## NbRuP (001) in Pnma, no. 62, 14.3 Å thick film
BEEF-vdW results
work function φ: 4.20 eV

## L12 TaRh₃ (111) in Pm3̄m, no. 221, 17.8 Å thick film
PBEsol results
work function φ: 5.04 eV

## SrMg₂AuGa in I4mm, no. 107, Ag_Mg defect, 1 out of 10
HSE06 results
density of electronic states g(E) within roughly 0.4 eV on either side of the Fermi level: 0.473 states/eV per atom

## CsYbI₃ in Pnma, no. 62
r2SCAN results
formation energy per atom: -1.93 eV atom⁻¹